Simulation summary

LDA+SOC predicts that S5TeZr3 (P3m1, no. 156) (+1.5% strain applied along the [11-20] axis) has a DOS near EF (about ±0.2 eV) of 0.210 states/eV per atom.
r2SCAN+rVV10 gives the Mg-Hf-Au compound MgHf2Au3 (P4/mmm, no. 123) a DOS near EF (about ±0.2 eV) of 0.722 states/eV per atom.
LDA predicts that Lu3AlC (lutetium aluminum carbide) (Pm-3m, no. 221) (using the Sc3AlC cell parameters) has a DOS near EF (about ±0.2 eV) of 0.278 states/eV per atom.
optPBE-vdW predicts that C5Mo2Si2Ti (R3m, no. 160) ((0001) in-plane biaxial strain of +2%) has a DOS near EF (about ±0.2 eV) of 0.429 states/eV per atom, an energy relative to the unstrained structure of 9.839 meV per atom and an avg. in-plane stress (+ = tension) of 6.476 GPa.
r2SCAN+SOC gives V2CGe (P63/mmc) (+1.12% shear strain between [1-100] and [11-20]) a DOS near EF (about ±0.2 eV) of 0.604 states/eV per atom, an energy relative to the unstrained structure of 0.418 meV per atom and a shear stress σs of 1.019 GPa.
r2SCAN+rVV10 gives CaPd3ZnAl (P2/m) a DOS near EF (about ±0.2 eV) of 0.340 states/eV per atom.
PBEsol gives the Sc-Zn-Al compound Sc2ZnAl3 (Pmm2, no. 25) a DOS near EF (about ±0.2 eV) of 0.484 states/eV per atom, a Hill shear modulus of 71.83 GPa, an E_VRH of 169.8 GPa, a polarization-averaged intraband plasma energy of 4.149 eV, a direction-averaged ρλ of 15.51 10⁻¹⁶ Ω m² and a Poisson's ratio νH in the Hill approximation of 0.182.
mBEEF predicts that the Zr-Pd-Ag compound ZrPdAg (I4mm, no. 107) has a DOS near EF (about ±0.2 eV) of 0.399 states/eV per atom and an average vF of 5.108 10⁵ m/s.